Simulation summary

(101)-oriented alpha-cristobalite SiO2 with 4.9 Q3 Si-OH surface sites per nm², band of the twist of CH2 bonded to C and N (mixed with the twist of CH2 bonded to two C; the lower in wavenumber of 2 such; one mode per cell) at the reacting site after the step O-H* + SiMe3(NC4H8) → O-SiMe2(NC4H8)* + CH4, supercell cross-section 1.6 nm² by r2SCAN+rVV10 (remark: the product may have lower forms) → weight of the assigned motion in the band 63 %